Calculated properties

formula  space group  case  theory  remark  upper cutoff frequency for 50% of the cumulative phonon thermal conductivity [THz]  Λ_ph at 50% cumulative κ_ph [nm]
3C-SiC  F-43m  interstitial F, charge -1, no free-carrier scattering, 1e20 defects/cm³, 300 K, relaxation-time approximation  PBEsol (partly with r²SCAN force constants) + T-matrix and Boltzmann transport  the same calculation in r2SCAN missed its lab check on dopants that give free carriers; the defect's scattering is probably a little low; may not be converged in the phonon mesh  3.9  780
sapphire (Al2O3)  -  As_i defect, charge +3, no free-carrier scattering, 1e20 defects/cm³, 300 K, relaxation-time approximation  r²SCAN + T-matrix and Boltzmann transport  this method missed its lab check on dopants that give free carriers; the defect's scattering is probably a little low  3.5  72
wurtzite AlN  P63mc  Cr on Al's site, charge +1, 2 unpaired electrons, no free-carrier scattering, 1e20 defects/cm³, 300 K, relaxation-time approximation  HSE06 (partly with r²SCAN force constants) + T-matrix and Boltzmann transport  the same calculation in r2SCAN missed its lab check on dopants that give free carriers; the defect's scattering is probably a little low; leaves out scattering by the defect's spin or reorientation  3.8  490